First-principles data

crystal & symmetry & functional & energy above the hull (EAH) [meV per atom] & crystal binding energy relative to isolated atoms [eV/atom] & mass per unit volume [g/cm^3] \\
\hline
Ti2ON2 & P1, triclinic & r2SCAN & 62 & 6.49 & 4.42 \\